Computed values

- monoclinic hafnium dioxide, Ti at an interstitial site, μ_tot(q = -1) = 1 μB, μ_tot(q = -2) = 0 μB: HISS (remark: the host also self-traps holes; such values missed their lab check) vertical PL energy, valence band hole captured by the defect at q = -2 5.58 eV